Calculations on a Zn atom (bonded to 4 O; 3.36 Å from the defect) at interstitial H (charge -1; as H on metal; nearest metals In at 1.9 Å, In at 2.1 Å, Ga at 3.1 Å, Ga at 3.1 Å and Zn at 3.4 Å) in a-InGaZnO4 at a low density of 5.24 g/cm³ with DFT-r2SCAN (remark: not checked against measurements; a learned potential made the glass; usually not the lowest form at this charge; without the cell's charged background, about 0.2 eV higher per unit of positive charge; with the core hole its sign may differ) yield an initial-state Zn 1s core-level shift (CLS) from the mean Zn binding energy in the defect-free film of -0.09 eV and a Zn 1s BE shift (initial state only, same atom, defective minus pristine) of 0.01 eV.